Computed values

crystal & symmetry & system & functional & d$_{min}$(O-C) [Å] & d$_{min}$(O-Ta) [Å] & O offset from the nearest ideal C position [Å] & site-to-site distance d for the O jump [Å] \\
\hline
tantalum monocarbide & Fm-3m & O hopping between interstitial positions, highest saddle point along the three-dimensional migration path, O adjacent to 1 C and 3 Ta & r²SCAN & 1.77 & 2.01 & 1.46 & 0.99 \\